Computed values

Calculations on the Ca_Hf–V_O center in baddeleyite-type hafnium(IV) oxide (charge -1, spin 1/2, on the O site with 3 Hf at a mean 2.08 Å, about C1 symmetry, nucleus: O with 3 Hf at 2.04 to 2.18 Å, 3.73 Å from the atom with the most spin) with HSE06 yield an atomic p spin population ρ_p (PAW sphere) of 0.004 electrons. Calculations on the Mg_Al–N_O center in sapphire (aluminum(III) oxide) (charge +1, spin 1/2, about C1 symmetry, nucleus: O with 4 Al at 1.83 to 2.00 Å, 2.44 Å from the atom with the most spin) with HSE06 yield an atomic p spin population ρ_p (PAW sphere) of 0.035 electrons.